Computed values

With ωB97M-V//PBE0-D3(BJ), we obtain for gaseous CrBr a spin multiplicity of the ground state of 6. With ωB97M-V//ωB97X-D3(BJ), we obtain for gaseous IrCl3⁻ (anion of: iridium trichloride) (remark: a ground state's spin is unsure) a ground-state multiplicity of 2. Calculations on gaseous ReI⁺ (cation of: rhenium monoiodide) with ωB97M-V//ωB97X-D3(BJ) yield a ground-state multiplicity of 6. With ωB97M-V//ωB97X-D3(BJ), we obtain for gaseous Pd(O2CH) (name: (formato)palladium) a ground-state multiplicity of 2. With ωB97M-V//ωB97X-D3(BJ), we obtain for gaseous TaO(OMe)⁻ (anion of: methoxooxotantalum) a ground-state multiplicity of 2. With ωB97M-V//PBE0-D3(BJ), we obtain for gaseous Ru(allyl)2(cod) (cod: 1,5-cyclooctadiene) a spin multiplicity of the ground state of 1. Calculations on gaseous SF4Br⁺ (in loosely held pieces, cation of: bromotetrafluorosulfur) with ωB97M-V//ωB97X-D3(BJ) yield a ground-state multiplicity of 1. With ωB97M-V//PBE0-D3(BJ), we obtain for gaseous MoI5 a spin multiplicity of the ground state of 2.